Calculated properties

Task: estimate the PBEsol result for Cu2 Nb1 Ru5 Ta6 in Pm.
Answer: unit cell dimension a 6.783 angstrom, cell length b 3.035 angstrom and lattice constant c 10.71 angstrom

Task: estimate the rVV10 result for a film with its surfaces parallel to the (100) planes of In1 Sb1 (roughly 12 Å in thickness, outermost Sb sites occupied by N) (remark: doubtful).
Answer: D(E) averaged from about 0.2 eV below to about 0.2 eV above EF 0.342 states/eV per atom

Q: What does PBEsol give for C1 N3 Zr4 in C2/m?
A: The unit cell dimension a is 10.76 angstrom, the cell length b is 3.243 angstrom, the lattice constant c is 5.614 angstrom, the mass per unit volume is 7.215 g/cm3, the mean nearest-neighbor separation is 2.283 angstrom and the interaxial angle β in the conventional cell is 99.98 deg.

Task: estimate the r²SCAN result for a film with its surfaces parallel to the (110) planes of Au2 Ca1 Cd1 (~7 Å thick).
Answer: electron work function 3.51 eV

Q: What does r2SCAN+rVV10 give for Li2Ga2TeSe3 in Fmm2 (remark: doubtful: it includes the strain energy of another functional's geometry)?
A: The ΔEf is -0.94 eV/atom.

Q: What does r²SCAN give for C1 Ge3 Si3 Sn1 in Pmm2?
A: The D(E) averaged from about 0.4 eV below to about 0.4 eV above EF is 0.125 states/eV per atom.

Task: estimate the r²SCAN result for an atomically thin sheet of Se2 Ta1.
Answer: D(E) averaged from about 0.4 eV below to about 0.4 eV above EF 0.480 states/eV per atom

Q: What does PBEsol give for C3 Ge3 Si4 Sn2 in P3m1?
A: The ΔEf is 0.41 eV/atom.

Task: estimate the PBE+D3(BJ) result for substitutional P on the S site (P_S) in S2 Se2 Ta1 W1 in P-6m2 (on 1 of 8 sublattice sites).
Answer: D(E) averaged from about 0.4 eV below to about 0.4 eV above EF 0.450 states/eV per atom

Q: What does PBE+D3(BJ) give for Sb2 Se1 Te2 in R-3m?
A: The volume is 29.6 Å3/atom.

Q: What does vdW-DF2 give for a neutral O vacancy defect (v_O) (site 5 of 10) in As1 In4 O10 P1 in P1 (32-atom host supercell, chemical potentials taken from the elemental phases) (remark: doubtful: it includes the strain energy of another functional's geometry)?
A: The formation enthalpy is 1.72 eV.

Q: What does r²SCAN give for substitutional Te on the Sb site (Te_Sb) (site 1 of 2) in In3 P1 Sb2 in P3m1 (on 1 of 8 sublattice sites)?
A: The unit cell dimension a is 4.514 angstrom, the lattice constant c is 11.02 angstrom, the average bond length at the dopant site (4 nearest neighbors) is 2.926 angstrom and the relative change in volume per atom is 1.471 %.